{"compound": "tetragonal Sc2Ir", "space_group": "I4/mmm, No. 139", "method": "PBE", "formation energy from the elements [eV per atom]": -0.67}
{"compound": "rutile nickelous fluoride", "space_group": "P42/mnm, No. 136", "method": "r²SCAN", "formation energy from the elements [eV per atom]": -2.26, "experiment": "formation enthalpy -657 kJ/mol (tetragonal, 298 K)"}
{"compound": "Mo5AlSi9H", "space_group": "C2", "system": "no spin", "method": "r²SCAN", "formation energy from the elements [eV per atom]": -0.37}
{"compound": "tetragonal lanthanum oxytelluride", "space_group": "I4/mmm, No. 139", "method": "r²SCAN", "formation energy from the elements [eV per atom]": -3.30}
{"compound": "CsCl-type neptunium monoarsenide", "method": "r²SCAN", "formation energy from the elements [eV per atom]": -1.02}
{"compound": "BaSrAgGe2", "space_group": "Cmcm", "method": "PBE", "formation energy from the elements [eV per atom]": -0.49}
{"compound": "tetragonal Cs2PtF4", "space_group": "P4/mmm, No. 123", "method": "r²SCAN+rVV10", "formation energy from the elements [eV per atom]": -2.34}
{"compound": "tetragonal U2RhC2", "space_group": "I4/mmm, No. 139", "method": "r²SCAN", "formation energy from the elements [eV per atom]": -0.43}